Calculations on NO on Mo(111) with detailed balance with unit sticking on rev-vdW-DF2 (remark: this method missed its lab check on binding energies) yield a log10 of the desorption rate constant in s⁻¹ (200 °C) of -20.4, a log10 of the desorption rate constant in s⁻¹ (300 °C) of -13.9 and a log10 of the desorption rate constant in s⁻¹ (400 °C) of -9.3.
With r2SCAN + a Boltzmann size-effect model, we obtain for Mg$_2$Ni$_3$Si Laves phase ((10-11) surface orientation, in-plane transport direction orthogonal to [01-1-1], no grain boundaries, purely diffuse surface scattering) (remark: not checked against measurements; its bulk resistivity comes from a calculation that missed its lab check) a square-wire resistivity at 295 K (5 nm wide) of 64.1 μΩ cm, a square-wire resistivity at 295 K (10 nm wide) of 42.1 μΩ cm and a square-wire resistivity at 295 K (20 nm wide) of 30.4 μΩ cm.